Computed values

Q: What does RPBE give for Ru₂CoNiSi₈ in No. 99?
A: The density of states within about 0.4 eV of the Fermi level is 0.409 states/eV per atom.